DFT results

Ti8Fe6IrPt in I4/mmm, -1% biaxial strain in the (110) plane; r2SCAN+rVV10; density of states within about 0.4 eV of the Fermi level: 0.725 states/eV per atom
MnFe3PtNi in Pmm2; PET-OMat-S (machine-learned potential); shear modulus (Hill average): 108.1 GPa; Young's modulus (Hill average): 253.3 GPa; Poisson's ratio (Hill average): 0.171; longitudinal speed of sound in a polycrystal: 4.909 km/s; transverse speed of sound in a polycrystal: 3.092 km/s; elastic Debye temperature: 446.9 K
C$_{16}$H$_{30}$Si$_{2}$ in P$\bar{1}$, at 2 GPa; TASK; hole mass (harmonic mean over directions): 2.362 m_e
TiFe$_{2}$Al in P4/mmm, -2.25% biaxial strain in the (100) plane; PET-OMat-S (machine-learned potential) (remark: without LO-TO splitting); highest zone-center phonon: 383 cm⁻¹